First-principles data

Within HSE06, Sc₅ZrGe₃Se₃ (#8) is found to have a theoretical electronic band gap of 0.00 eV.
Within r2SCAN, Pr₃Y₂Pt₃ (#193) is found to have a density of 9.54 g/cm^3, a formation energy with respect to competing phases of 44 meV per atom and a total DOS at the Fermi energy of 1.02 per eV per atom.
MgAlHf₂N₄(1 1 0) (#123) was studied in r2SCAN, where its surface energy γ equals 1.86 J m-2.
ThCr2Si2-type ScCo₂Si₂ (elements: metals) was studied in r2SCAN, where its lowest energy change on exchanging the positions of two dissimilar atoms equals 2.87 eV.
Within r2SCAN, SrLaSc₃RuSn₂ (#123) is found to have a density of 5.42 g/cm^3, a crystal binding energy relative to isolated atoms of 4.55 eV atom⁻¹ and a total DOS at the Fermi energy of 0.36 per eV per atom.
ZrSe2 (I41/amd) was studied in HSE06, where its magnetic moment equals 0.00 μ_B/atom.
BaIr2P4 (I4/mmm) was studied in r2SCAN, where its density equals 8.08 g/cm^3, its formation energy with respect to competing phases equals 154 meV per atom, its crystal binding energy relative to isolated atoms equals 5.06 eV atom⁻¹ and its total DOS at the Fermi energy equals 0.31 per eV per atom.
Within r²SCANh, La₁₅MoO₁₆Se₄S₈ (#25) is found to have a density of 5.55 g/cm^3 and a formation energy with respect to competing phases of 76 meV per atom.
The (010) surface of GdBi17Te17Se18S (P1) was studied in r²SCAN+rVV10, where its surface energy γ equals 0.36 J m-2.
Within r2SCAN, Ni₂₆Bi₁₅S₁₆ (#6) is found to have a volume per atom of 18.0 Å^3/atom.
Experimentally, CuI (F-43m) has a density of 5.62 g/cm³ (288 to 298 K) and a cohesive energy of 2.65 eV per atom. gamma-copper(I) iodide was studied in r²SCAN+rVV10, where its density equals 5.91 g/cm^3 and its crystal binding energy relative to isolated atoms equals 2.96 eV atom⁻¹.
The (100) surface of Ag12Ge6OS12 (P1) was studied in r2SCAN, where its surface energy γ equals 0.31 J m-2.
Within an independent-particle absorption spectrum (r²SCAN, shifted to HSE06's gap), Ba₂Cd₃O₅ (#12) (gap: HSE06, wavelength: 589, thickness: 500) is found to have a theoretical energy of the absorption threshold above the fundamental gap of 0.68 eV, a 589 nm refractive index of 2.21 and a birefringence (λ = 589 nm) of 0.042.
CuMn14S14At (I-4) was studied in HSE06, where its theoretical electronic band gap equals 2.93 eV.
Within r2SCAN, LaTiSbO₆ (#10) is found to have an incompressibility of 144 GPa.
Within r²SCAN+U, Ca₄Ni₄CrO₃(PO₄)(P₂O₇)₃ (#1) is found to have an incompressibility of 78 GPa.
Within HSEsol, Ag₁₅HgCd₈Ge₇BSe₃₂ (#1) is found to have a density of 5.88 g/cm^3 and a formation energy with respect to competing phases of 33 meV per atom.
BiAsO4 (P21/c) was studied in r²SCAN+rVV10, where its modulus of rigidity equals 45 GPa and its elastic modulus (E) equals 118 GPa.
Within r2SCAN, TiTa4N5 (P63/mmc) is found to have a modulus of rigidity of 246 GPa and an elastic modulus (E) of 598 GPa.
Within r2SCAN, ZrPtGe(101̄1) (#189) is found to have a surface energy γ of 1.74 J m-2.
Zr3Hg2CN (R3m) was studied in r2SCAN, where its volume per atom equals 16.8 Å^3/atom.
BiSn5Se6 (C2/m) was studied in rev-vdW-DF2, where its magnetic moment equals 0.00 μ_B/atom.
Within HSEsol, Cs₁₅NaPd₈I₁₆Cl₃₂ (#5) is found to have a volume per atom of 32.7 Å^3/atom.
Fe2AlB2 (Pbam) was studied in r2SCAN, where its heat of formation equals -0.32 eV atom⁻¹.